r²SCAN run on CoNiV2Sb4 (P-3m1, No. 164), under biaxial strain of +1.5% in the (0001) plane (remark: doubtful: the average over energy may be far from the value at the Fermi level itself, and can even change the other way) finished: electronic DOS in a window of about ±0.2 eV centered on the Fermi energy = 0.772 states/eV per atom
WC run on Ru2Ag2Co (R3m), spins parallel finished: calculated band gap = 0.00 eV